DFT results

Q: What does PET-OMat-S (machine-learned potential) give for Ag2ZnGeSe4 (I-42m)?
A: The formation energy is -0.3 eV per atom.

Task: estimate the r2SCAN+D3(BJ) result for ordered GaTe$_{0.5}$S$_{0.5}$ (C2/m, No. 12).
Answer: formation energy -0.6 eV per atom

Q: What does PBEsol give for AlAuSe$_2$ (R-3m, No. 166)?
A: The formation energy is -0.5 eV per atom.

Q: What does r2SCAN+D4 give for BaAl2Se4 (Ama2)?
A: The formation energy is -1.4 eV per atom.

Q: What does OFR2 give for CoSi$_2$ (I4/mcm, No. 140)?
A: The formation energy is -0.3 eV per atom.
In the lab, CoSi2 (Fm-3m) shows a formation enthalpy of -24.6 kcal/mol (298 K).

Q: What does MACE-MPA-0 (machine-learned potential) give for Al$_5$PtCo (Cm, No. 8)?
A: The formation energy is -0.4 eV per atom.

Q: What does PET-MAD-S 1.6 (machine-learned potential) give for WTi3C4 (I4/mmm)?
A: The formation energy is -0.8 eV per atom.

Task: estimate the PET-MAD-S 1.6+D3(BJ) (machine-learned potential) result for ordered Rb$_{0.5}$Na$_{0.5}$MgP (P4mm, No. 99).
Answer: formation energy -0.8 eV per atom

Task: estimate the PBEsol result for AuRbS (Cmcm, No. 63).
Answer: formation energy -0.7 eV per atom

Q: What does HSE06 give for Pt3Si2 (R-3m)?
A: The formation energy is -0.5 eV per atom.

Task: estimate the r²SCAN result for Ag2ZnF4 (I-4).
Answer: formation energy -1.6 eV per atom

Task: estimate the RPA@r2SCAN result for costibite CoSbS (Pmn21).
Answer: formation energy -0.4 eV per atom

Q: What does LDA give for In$_3$Ti (I4/mmm, No. 139)?
A: The formation energy is -0.1 eV per atom.

Task: estimate the r²SCAN result for Ga$_4$In$_3$Sb$_7$ (R3m, No. 160).
Answer: formation energy -0.2 eV per atom

Q: What does HSE06 give for Al$_5$N$_2$As$_3$ (Imm2, No. 44)?
A: The formation energy is -0.7 eV per atom.

Q: What does SCAN+rVV10 give for La3InS6 (R3)?
A: The formation energy is -2.0 eV per atom.

Task: estimate the BLYP result for Au$_2$Mn (I4/mmm, No. 139).
Answer: formation energy -0.1 eV per atom

Q: What does r²SCAN give for Ir$_2$VMo (P4/mmm, No. 123)?
A: The formation energy is -0.4 eV per atom.

Task: estimate the HSE06 result for ordered KLiSe$_{0.5}$Te$_{0.5}$ (P4mm, No. 99) (remark: doubtful: it includes the strain energy of another functional's geometry).
Answer: formation energy -1.3 eV per atom

Task: estimate the vdW-DF3-opt1 result for Ga$_3$ZnY (I4mm, No. 107).
Answer: formation energy -0.4 eV per atom

Task: estimate the LDA result for AuCs$_3$I$_2$ (I4/mmm, No. 139).
Answer: formation energy -1.2 eV per atom

Task: estimate the LDA result for SnGe$_6$S$_3$Te$_4$ (Cm, No. 8).
Answer: formation energy -0.2 eV per atom

Q: What does PBEsol give for MoPt5 (Cmmm)?
A: The formation energy is -0.2 eV per atom.

Q: What does r²SCAN give for NaGeSb (P3m1)?
A: The formation energy is -0.2 eV per atom.